DFT results

crystal & space group & system & method & remark & result \\
\hline
amorphous In-Ga-Zn oxide (In:Ga:Zn = 2:1:1) & - & Zn atom (neighbours O at 1.93, 1.93, 1.94 and 2.05 Å; H at 1.69 Å; nearest metal Zn at 2.74 Å; 1.69 Å from the defect) at interstitial H (charge 0; as H on metal; nearest metals Zn at 1.7 Å, In at 2.1 Å, Zn at 2.6 Å, In at 2.8 Å and In at 3.0 Å) & r²SCAN & a learned potential made the glass; the structure isn't a minimum in HSE06; this form is never the stable one in HSE06 & l = 0 component of the spin population in the atom's PAW augmentation sphere -0.010 electrons; on-site p spin magnetisation within the PAW radius -0.006 electrons; d-orbital spin population in the atom's PAW sphere 0.104 electrons \\
underdense amorphous InGaZnO$_{4}$ of density 4.75 g/cm³ & - & In atom (bonded to 5 O; 3.13 Å from the defect) at interstitial H (charge -1; as a hydroxyl; nearest metals Ga at 2.3 Å, In at 2.6 Å, Zn at 3.0 Å, Ga at 3.1 Å and In at 3.1 Å) & r²SCAN & not checked against measurements; a learned potential made the glass; metals trap two of the electrons, and in HSE06 such forms are almost never as stable as charge +1; without the cell's charged background, about 0.2 eV higher per unit of positive charge; with the core hole its sign may differ & initial-state indium 1s core-electron binding energy minus its mean value in the film without defects -0.14 eV; initial-state In 1s core-level binding energy shift relative to the same atom in the defect-free structure -0.18 eV \\
clean Mo(110) vs. a-Si$_{3}$N$_{4}$ bearing 4.3 NH$_{2}$/nm² and 4.3 NH/nm² & - & initial uptake of MoCl5 after the inhibitor aniline (100 Pa; a layer with a one-molecule gap in each cell wherever it stays), precursor pressure of 10 Pa & transition-state theory on optB88-vdW//r2SCAN+rVV10 (no better than guessing on published processes) & r2SCAN+rVV10 missed its lab check on sticking probabilities; first steps on ideal surfaces, not a film's selectivity; one patch of a glass that a learned potential made; the slab has a lower form; this approach missed its lab check on selectivity; uptake on Mo(110) may be too high; uptake on Si3N4 may be too high & log10[uptake rate on Mo(110) / uptake rate on Si$_{3}$N$_{4}$] at 250 °C 0.0; log10[uptake rate on Mo(110) / uptake rate on Si$_{3}$N$_{4}$] at 400 °C 0.0; log10[uptake rate on Mo(110) / uptake rate on Si$_{3}$N$_{4}$] at 550 °C 0.4 \\
Mo (bcc) Sigma 19 (116)/[1$\bar{1}$0] symmetric tilt boundary & - & - & r²SCAN & not checked against measurements & work of separation 4.65 J m⁻² \\
CoSi$_{2}$ & Fm$\bar{3}$m, #225 & fluorite structure, uniaxial compression along [100], other stress components relaxed & PBEsol & - & compressive Cauchy stress at a compressive strain of 12% 32.6 GPa \\
(Mg, Ta)-codoped w-AlN with Mg on 16.7% and Ta on 8.33% of cation sites & - & (0001) film, biaxial strain ε = -3%, one quasi-random cation arrangement in an Al$_{36}$Mg$_{8}$Ta$_{4}$N$_{48}$ cell & r2SCAN+rVV10 & - & Al effective coordination number 3.9; mean bond length at Al sites 1.869 Å; Mg effective coordination number 3.9; mean bond length at Mg sites 2.012 Å; Ta effective coordination number 4.0; mean bond length at Ta sites 1.927 Å \\
clean RuAl(110) & - & F atom (in F5Mo; bonded to Mo, and to Ru of the surface) of reacted MoF6 (split into F5Mo (on Al and Ru) and F (on Al and Ru)), adsorbate coverage of 1.00 per nm² & r2SCAN on r2SCAN+rVV10 geometries & other products may be lower & net Bader charge of the fluorine atom in the ground state -0.63 e; Q$_{Bader}$ of F (final state, incl. core-hole charge) -0.02 e; Bader electrons gained by the adsorbate upon core-hole creation (overestimates the charge transfer) 0.66 \\
gas-phase dissociative electron attachment e⁻ + TeCl(OEt) → TeCl⁻ + OEt & - & - & r2SCAN-D4//ωB97X-D3(BJ) & not checked against measurements; a structure keeps a stray imaginary mode & E$_{th}$ (thermochemical, 0 K) -0.19 eV \\
a-In-Ga-O (cation ratio In:Ga = 1:1) & - & O atom (bonded to 2 In and 1 Ga; 3.23 Å from the defect) at an O vacancy (charge +2; the missing O was bonded to 2 In and 1 Ga; nearest metals In at 2.2 Å, In at 2.2 Å, Ga at 2.3 Å, Ga at 3.5 Å and Ga at 3.5 Å) & HSE06 on r2SCAN geometries & such values missed their lab check; a learned potential made the glass & ¹⁷O quadrupolar coupling constant C_Q 4.78 MHz \\
the gas-phase dissociative ionization e⁻ + C3H8 → nPr + H⁺ + 2 e⁻ & - & parent molecule: propane & ωB97M-V//ωB97X-D3(BJ) & - & E$_{th}$ (thermochemical, 0 K) 17.74 eV \\
Rh3InPbS2 & R-3m & r2SCAN structure & PBEsol + Boltzmann transport with a constant relaxation time & the same calculation in r2SCAN missed its lab check on Hall coefficients for a constant mean free path; a component's sign depends on the scattering that is assumed; so anisotropic that a polycrystal's value can lie far from the mean & ordinary R$_{H}$ at 295 K (H ∥ a, low-field limit, negative if electron-like) 33.8 ×10⁻¹⁰ m³/C; low-field ordinary R$_{H}$ (295 K, H ∥ c) 11.3 ×10⁻¹⁰ m³/C; direction-averaged ordinary low-field Hall coefficient R$_{H}$ at 295 K (negative for electrons) 26.3 ×10⁻¹⁰ m³/C \\
amorphous SiO2 with 4.1 OH per nm² & - & etch step (*O)2Si(OH)2 + H2O(g) → (*O)Si(OH)3 + *OH (H2O breaking the Si-O back bond, with a neighbouring group of the surface as the proton's relay; once the site has reacted with 1 H2O), at the Si that starts bonded to O at 1.61, O at 1.63, O at 1.63 and O at 1.63 Å, whose 1.63 Å bond breaks, 1.45 nm² cell & HSE06-D3(BJ)//r2SCAN+rVV10 & not checked against measurements; one patch of a glass that a learned potential made; one site of one small amorphous model; the surface is metastable, as it has a lower form & reactant adsorption energy (negative if bound) -0.70 eV; E$_{rxn}$ (product minus isolated reactants) -0.25 eV \\
bare W(110) slab & - & C atom (bonded to 2 H and 2 C) of intact adsorbed (2,4-dimethylpentadienyl)(ethylcyclopentadienyl)ruthenium, adsorbate coverage of 0.88 per nm² & r2SCAN ΔSCF on r2SCAN+rVV10 geometries & its lab check passed, but had no case like this; partly dissociated, with a bond stretched by over 18% & C 1s core-electron binding energy (CEBE) from E$_{F}$ on a scale anchored to one measured line 285.06 eV \\
reaction HF + Si(OH)$_{3}$(OGa(OH)$_{2}$(H$_{2}$O)) → SiF(OH)$_{3}$ + Ga(OH)$_{3}$(H$_{2}$O) in aqueous solution & - & in pure water, 1 M undissociated molecules, continuum solvation only & PBE0-D3(BJ)/SMD//B3LYP-D4 & checked against only a few measurements; the continuum hydrates HF too weakly & ΔG of reaction (25 °C) -20.4 kJ mol⁻¹ \\
ZrAl & Cmcm & interstitial Zr & RPBE & the same calculation in r2SCAN missed its lab check on diffusion in compounds; its lowest form is Zr on Al's site plus Al interstitial & E$_{m}$ (∥ a) 1.19 eV; activation energy for diffusion along a (formation + migration), stoichiometric crystal at 300 °C 4.50 eV; activation energy for a-axis migration, measured from the lowest-lying metastable configuration on the path 0.89 eV; E$_{m}$ along b 1.26 eV; b-axis diffusion activation energy, E$_{f}$ + E$_{m}$, stoichiometric crystal at 300 °C 4.58 eV; migration energy along b, referenced to the lowest-energy metastable state on the migration path 0.96 eV \\
monoclinic HfO$_{2}$ & P2$_{1}$/c, #14 & Cu$_{\mathrm{Hf}}$, spin magnetic moments of 1 and 2 μB in charge states 0 and -1, respectively, metastable in charge state -1 & HSE06 & the same atoms are lower as another defect; such values missed their lab check & emission linewidth at 0 K for electron capture by the 0 charge state 0.57 eV \\